Calculated properties

PdHf15O32 (C2) was studied in DFT (r2SCAN), where its shear elastic modulus equals 81 GPa and its Young's modulus (Y) equals 212 GPa. Within r2SCAN, from the elastic constants, tungsten disilicide (Fddd, #70) is found to have a vL (polycrystal) of 7.05 km/s, a polycrystalline shear wave velocity vs of 4.41 km/s and a Debye temperature (TD) derived from the elastic tensor of 609 K. When WSi2 (I4/mmm) is measured, the Debye temperature is 715 K. Within DFT (r2SCAN), a hydrogen interstitial defect in Li11Ti24N36 (Pmmm, #47) is found to have a binding energy of a single interstitial H atom of 1.68 eV, a V(host + one H atom) − V(host) of 1.7 Å3 and a change in total magnetization of the cell upon insertion of one H atom of 0.00 Bohr magnetons. The (111) surface of pyrochlore Mn2In2O7 was studied in DFT (r2SCAN) (remark: may be polar), where its specific surface energy equals 1.52 J m⁻². Within DFT (r2SCAN), NiIr3 (I4/mmm, #139) is found to have a net magnetic moment μ of 0.32 μ_B/atom. Within DFT (r2SCAN), BaWS4 (Pnma, #62) is found to have a net magnetic moment μ of 0.00 μ_B/atom. Within DFT (r2SCAN), vanadium pentoxide (Pnnm, #58) is found to have a heat of formation of -2.47 eV per atom. In experiments on V2O5 (Pmmn), the formation enthalpy is -1558 kJ/mol (298 K). Within DFT (r2SCAN), Ru3Al2 (I4/mmm) (remark: the magnetic order is undecided) is found to have a net magnetic moment μ of 0.00 μ_B/atom. The (0001) surface of Ra2N (P-3m1, #164) was studied in r2SCAN+D4, where its electron work function equals 2.93 eV. Th2N2Te (P4_2/nmc, #137) was studied in DFT (r2SCAN), where its net magnetic moment μ equals 0.00 μ_B/atom. The (210) surface of Pd7PtIn2Al2 (Pm, #6) was studied in r2SCAN+rVV10, where its specific surface energy equals 1.65 J m⁻². Within DFT (r2SCAN), a dilute O impurity in Nb7C6 (C2/m, #12) is found to have an enthalpy of solution of O substituting for C of -2.28 eV, a solution energy of O on the C site at saturation of 1.27 eV and a volume change per O atom substituting for C of -0.1 Å3. Zn3BeTe4 (Pmn2_1, #31) was studied in r2SCAN+rVV10, where its bulk modulus equals 54 GPa. A hydrogen interstitial defect in Ba3Sr9Bi4Br12 (C2, #5) was studied in the study of a defect (r2SCAN, against HSE06's band edges), where its E_f(defect) at EF = (EV + EC)/2 for the most favorable chemical potentials equals 1.16 eV. Within DFT (r2SCAN), NbVB3 (Cmcm, #63) is found to have a crystal density of 6.38 g/cm^3, a formation energy ΔEcp relative to the most competing phases of 11 meV per atom, a cohesive energy of 6.76 eV per atom and a DOS at EF of 0.36 per eV per atom. Within r2SCAN+rVV10, Mg2ZrN2 (P-3m1, #164) is found to have a calculated bandgap of 0.00 eV. Within G₀W₀@r2SCAN, cesium potassium antimonide (Fm-3m, #225) is found to have a calculated electronic energy gap Eg in the G0W0 approximation of 2.24 eV. Experiment gives it a band gap of 1.0 eV (cubic, AlCu2Mn type, p-type). Within DFT (r2SCAN), Co28Al (I-43m, #217) is found to have a crystal density of 8.79 g/cm^3, a cohesive energy of 4.68 eV per atom and a DOS at EF of 0.62 per eV per atom. Co2Ni6Be3ZnSi4 (F-43m, #216) was studied in DFT (r2SCAN), where its cell volume per atom equals 10.1 Å3/atom. Within DFT (r2SCAN), BiRhS (P2_13, #198) is found to have a cell volume per atom of 19.7 Å3/atom. NaCa5Cr4Si5O20(AsO4) (I-4c2, #120) was studied in r2SCAN+U, where its crystal density equals 3.93 g/cm^3 and its formation energy ΔEcp relative to the most competing phases equals 1 meV per atom. LaMgGe (P4/nmm, #129) was studied in DFT (r2SCAN), where its crystal density equals 5.26 g/cm^3, its cohesive energy equals 3.89 eV per atom and its DOS at EF equals 0.301 per eV per atom. Within DFT (r2SCAN), the (102) surface of FePt2Be (P4/mmm) (slab: large) is found to have a r²SCAN ΔE_ads(C) of 2.49 eV, a r²SCAN ΔE_ads(O) of -0.48 eV and a carbon adsorption energy minus oxygen adsorption energy with the r2SCAN meta-GGA functional of 2.97 eV. Zr9Ti3C11 (Cm, #8) was studied in DFT (r2SCAN), where its cell volume per atom equals 13.0 Å3/atom.